| formula | space group | system | functional | remark | isotropic hyperfine coupling constant a<sub>iso</sub> for ¹¹⁵In [MHz] | ¹¹⁵In dipolar hyperfine coupling T (A∥ = A<sub>iso</sub> + 2T) [MHz] |
|---|---|---|---|---|---|---|
| bixbyite In2O3 | Ia-3 | F on O's site next to N on O's site, charge +1, spin 1/2, about C1 symmetry, nucleus: In with 1 N at 2.11 Å, 4 O at 2.16 to 2.19 Å and 1 F at 2.28 Å, 2.11 Å from the atom with the most spin | DFT-HSE06 | the isotropic part lacks core polarization | -229 | -3.48 |